hydroxylated hexagonal La2O3(0001), with 10.0 OH per nm², C atom (in C6H18N3Zr; bonded to 3 H and N; one of 6 alike) of the adsorbed product of the step O-H* + Zr(NMe2)4 → O-Zr(NMe2)3* + HNMe2, coverage 0.83 per nm² | r2SCAN ΔSCF on r2SCAN+rVV10 geometries (remark: not checked against measurements; one of several forms of this termination; the surface is metastable, as it has a lower form; the product may have lower forms) | initial-state part of the C 1s shift (relative to C bonded to 3 H and N in gaseous Zr(NMe2)4, a mean over 8 such atoms) -0.95 eV
fully NH-covered TiN(111), with NH on the N sites that continue the bulk lattice, C atom (in C2H6Ga; bonded to 3 H and Ga; one of 2 alike) of the adsorbed product of the step N-H* + GaMe3 → N-GaMe2* + CH4, adsorbate coverage of 1.08 per nm² | r2SCAN ΔSCF on r2SCAN+rVV10 geometries (remark: not checked against measurements; an idealized termination; the product may have lower forms) | initial-state part of the C 1s shift (relative to C bonded to 3 H and Ga in gaseous GaMe3, after adding the adsorbate-free surface's work function) -0.97 eV